DFT results

Crystal  Space group  Theory  Result
Y6GeP2Se3  No. 12  r²SCAN  Y 4d partial density of states at the Fermi level per eV per Y atom 0.48; Ge 4s partial density of states at the Fermi level per eV per Ge atom 0.002; Ge 4p partial density of states at the Fermi level per eV per Ge atom 0.13; P 3p partial density of states at the Fermi level per eV per P atom 0.061; Se 4p partial density of states at the Fermi level per eV per Se atom 0.068
Sn4RbS8  No. 12  r²SCAN+rVV10  Sn 5s partial density of states at the Fermi level per eV per Sn atom 0.29; Sn 5p partial density of states at the Fermi level per eV per Sn atom 0.017; S 3p partial density of states at the Fermi level per eV per S atom 0.20
FeRu3Ga2  P4/mmm  r²SCAN  Fe 3d partial density of states at the Fermi level per eV per Fe atom 0.39; Ru 4d partial density of states at the Fermi level per eV per Ru atom 1.27; Ga 4s partial density of states at the Fermi level per eV per Ga atom 0.010; Ga 4p partial density of states at the Fermi level per eV per Ga atom 0.12
Ga3IrBa  No. 221  r²SCAN  Ba 5d partial density of states at the Fermi level per eV per Ba atom 0.31; Ir 5d partial density of states at the Fermi level per eV per Ir atom 0.38; Ga 4s partial density of states at the Fermi level per eV per Ga atom 0.014; Ga 4p partial density of states at the Fermi level per eV per Ga atom 0.17
Nb3Ti3Si4  No. 38  r²SCAN  Ti 3d partial density of states at the Fermi level per eV per Ti atom 0.50; Nb 4d partial density of states at the Fermi level per eV per Nb atom 0.39; Si 3p partial density of states at the Fermi level per eV per Si atom 0.076
La2RhIrGa  P4/nmm  r²SCAN  La 5d partial density of states at the Fermi level per eV per La atom 0.51; La 4f partial density of states at the Fermi level per eV per La atom 0.039; Rh 4d partial density of states at the Fermi level per eV per Rh atom 0.19; Ir 5d partial density of states at the Fermi level per eV per Ir atom 0.13; Ga 4s partial density of states at the Fermi level per eV per Ga atom 0.020; Ga 4p partial density of states at the Fermi level per eV per Ga atom 0.38
Sn2ScSr3O9  No. 164  r²SCAN  Sr 4d partial density of states at the Fermi level per eV per Sr atom 0.029; Sc 3d partial density of states at the Fermi level per eV per Sc atom 0.007; Sn 5s partial density of states at the Fermi level per eV per Sn atom 0.00; Sn 5p partial density of states at the Fermi level per eV per Sn atom 0.006; O 2p partial density of states at the Fermi level per eV per O atom 0.53
PtU  No. 63  r²SCAN  U 6d partial density of states at the Fermi level per eV per U atom 0.53; U 5f partial density of states at the Fermi level per eV per U atom 1.43; Pt 5d partial density of states at the Fermi level per eV per Pt atom 0.18
In2AgMgSr  No. 44  r²SCAN  Sr 4d partial density of states at the Fermi level per eV per Sr atom 0.59; Ag 4d partial density of states at the Fermi level per eV per Ag atom 0.048; In 5s partial density of states at the Fermi level per eV per In atom 0.042; In 5p partial density of states at the Fermi level per eV per In atom 0.67
CuRh3Ca2As4  No. 115  r²SCAN  Ca 3d partial density of states at the Fermi level per eV per Ca atom 0.30; Rh 4d partial density of states at the Fermi level per eV per Rh atom 0.78; Cu 3d partial density of states at the Fermi level per eV per Cu atom 0.19; As 4s partial density of states at the Fermi level per eV per As atom 0.081; As 4p partial density of states at the Fermi level per eV per As atom 0.42
Ti2MnPdSb2  R3m  r²SCAN  Ti 3d partial density of states at the Fermi level per eV per Ti atom 0.57; Mn 3d partial density of states at the Fermi level per eV per Mn atom 0.66; Pd 4d partial density of states at the Fermi level per eV per Pd atom 0.060; Sb 5s partial density of states at the Fermi level per eV per Sb atom 0.003; Sb 5p partial density of states at the Fermi level per eV per Sb atom 0.065
Rh4VMg3  No. 123  r²SCAN  V 3d partial density of states at the Fermi level per eV per V atom 1.40; Rh 4d partial density of states at the Fermi level per eV per Rh atom 0.48
GaNbSb  No. 129  r²SCAN  Nb 4d partial density of states at the Fermi level per eV per Nb atom 0.86; Ga 4s partial density of states at the Fermi level per eV per Ga atom 0.013; Ga 4p partial density of states at the Fermi level per eV per Ga atom 0.22; Sb 5s partial density of states at the Fermi level per eV per Sb atom 0.011; Sb 5p partial density of states at the Fermi level per eV per Sb atom 0.16
ZnAu5  No. 65  r²SCAN  Au 5d partial density of states at the Fermi level per eV per Au atom 0.093; Zn 3d partial density of states at the Fermi level per eV per Zn atom 0.004
Ti3ZnB4  Pmmm  r²SCAN  Ti 3d partial density of states at the Fermi level per eV per Ti atom 0.39; Zn 3d partial density of states at the Fermi level per eV per Zn atom 0.012; B 2p partial density of states at the Fermi level per eV per B atom 0.053
SnHgSe  No. 63  r²SCAN+rVV10  Hg 5d partial density of states at the Fermi level per eV per Hg atom 0.001; Sn 5s partial density of states at the Fermi level per eV per Sn atom 0.023; Sn 5p partial density of states at the Fermi level per eV per Sn atom 0.054; Se 4p partial density of states at the Fermi level per eV per Se atom 0.053
Zr4GaS8  No. 216  r²SCAN  Ga 4s partial density of states at the Fermi level per eV per Ga atom 0.17; Ga 4p partial density of states at the Fermi level per eV per Ga atom 0.12; Zr 4d partial density of states at the Fermi level per eV per Zr atom 1.23; S 3p partial density of states at the Fermi level per eV per S atom 0.11
PtCoMn2N  No. 123  r²SCAN  Mn 3d partial density of states at the Fermi level per eV per Mn atom 0.25; Co 3d partial density of states at the Fermi level per eV per Co atom 0.79; Pt 5d partial density of states at the Fermi level per eV per Pt atom 0.16; N 2p partial density of states at the Fermi level per eV per N atom 0.10
AgMnBaAs2  No. 119  r²SCAN  Ba 5d partial density of states at the Fermi level per eV per Ba atom 0.17; Mn 3d partial density of states at the Fermi level per eV per Mn atom 0.12; Ag 4d partial density of states at the Fermi level per eV per Ag atom 0.082; As 4s partial density of states at the Fermi level per eV per As atom 0.010; As 4p partial density of states at the Fermi level per eV per As atom 0.40
LaHoPdTe3  P21/m  r²SCAN+rVV10  La 5d partial density of states at the Fermi level per eV per La atom 0.039; La 4f partial density of states at the Fermi level per eV per La atom 0.010; Ho 5d partial density of states at the Fermi level per eV per Ho atom 0.036; Pd 4d partial density of states at the Fermi level per eV per Pd atom 0.049; Te 5s partial density of states at the Fermi level per eV per Te atom 0.00; Te 5p partial density of states at the Fermi level per eV per Te atom 0.024
Ag2Mg2Sr  No. 139  r²SCAN  Sr 4d partial density of states at the Fermi level per eV per Sr atom 0.93; Ag 4d partial density of states at the Fermi level per eV per Ag atom 0.032
MgPd8Sn2  Immm  r²SCAN  Pd 4d partial density of states at the Fermi level per eV per Pd atom 0.22; Sn 5s partial density of states at the Fermi level per eV per Sn atom 0.087; Sn 5p partial density of states at the Fermi level per eV per Sn atom 0.38
CuBaP  No. 194  r²SCAN  Ba 5d partial density of states at the Fermi level per eV per Ba atom 0.13; Cu 3d partial density of states at the Fermi level per eV per Cu atom 0.015; P 3p partial density of states at the Fermi level per eV per P atom 0.045
YAuBi2  I4/mmm  r²SCAN+rVV10  Y 4d partial density of states at the Fermi level per eV per Y atom 0.38; Au 5d partial density of states at the Fermi level per eV per Au atom 0.065; Bi 6s partial density of states at the Fermi level per eV per Bi atom 0.032; Bi 6p partial density of states at the Fermi level per eV per Bi atom 0.44
Ga4Cu2NiY  No. 166  r²SCAN  Y 4d partial density of states at the Fermi level per eV per Y atom 0.66; Ni 3d partial density of states at the Fermi level per eV per Ni atom 0.49; Cu 3d partial density of states at the Fermi level per eV per Cu atom 0.10; Ga 4s partial density of states at the Fermi level per eV per Ga atom 0.034; Ga 4p partial density of states at the Fermi level per eV per Ga atom 0.32
AuIrHf2  No. 123  r²SCAN  Hf 5d partial density of states at the Fermi level per eV per Hf atom 0.81; Ir 5d partial density of states at the Fermi level per eV per Ir atom 0.68; Au 5d partial density of states at the Fermi level per eV per Au atom 0.12
Zn2AuPt  No. 123  r²SCAN  Pt 5d partial density of states at the Fermi level per eV per Pt atom 0.27; Au 5d partial density of states at the Fermi level per eV per Au atom 0.10; Zn 3d partial density of states at the Fermi level per eV per Zn atom 0.007
Rb5CeO4  Cmmm  r²SCAN+rVV10  Ce 5d partial density of states at the Fermi level per eV per Ce atom 0.004; Ce 4f partial density of states at the Fermi level per eV per Ce atom 0.015; O 2p partial density of states at the Fermi level per eV per O atom 0.010
AgRh3Sr2Sb4  No. 115  r²SCAN  Sr 4d partial density of states at the Fermi level per eV per Sr atom 0.36; Rh 4d partial density of states at the Fermi level per eV per Rh atom 0.65; Ag 4d partial density of states at the Fermi level per eV per Ag atom 0.092; Sb 5s partial density of states at the Fermi level per eV per Sb atom 0.047; Sb 5p partial density of states at the Fermi level per eV per Sb atom 0.42
AuPd3Ca2  No. 166  r²SCAN  Ca 3d partial density of states at the Fermi level per eV per Ca atom 0.26; Pd 4d partial density of states at the Fermi level per eV per Pd atom 0.24; Au 5d partial density of states at the Fermi level per eV per Au atom 0.082
AuAg3Sc  No. 8  r²SCAN  Sc 3d partial density of states at the Fermi level per eV per Sc atom 0.83; Ag 4d partial density of states at the Fermi level per eV per Ag atom 0.031; Au 5d partial density of states at the Fermi level per eV per Au atom 0.047
Hf3In2S6  No. 12  r²SCAN  In 5s partial density of states at the Fermi level per eV per In atom 0.047; In 5p partial density of states at the Fermi level per eV per In atom 0.37; Hf 5d partial density of states at the Fermi level per eV per Hf atom 0.70; S 3p partial density of states at the Fermi level per eV per S atom 0.083